PBEsol run on Ir [Fm-3m, #225], solute element Ru at the (111)-oriented free surface, Ru adsorbed at a terrace fcc site, one atom every 8.1 Å along the step direction, unreconstructed stepped (332) surface with 12.5 Å wide terraces separated by close-packed, {111}-microfaceted B steps (remark: not checked against measurements; on a coarse k-mesh) finished: energy above its best site as an adatom on the terrace = 0.16 eV
PBEsol run on Ru [P63/mmc, #194], solute element Mn at the (0001)-oriented free surface, (01-19) vicinal surface, no reconstruction, A/B step alternation, avg. terrace width 10.5 Å, B step (close-packed edge, triangular microfacet), 1 Mn per 8.1 Å of step length, Mn terrace adatom (fcc site) (remark: not checked against measurements; on a coarse k-mesh) finished: energy above its best site as an adatom on the terrace = 0.16 eV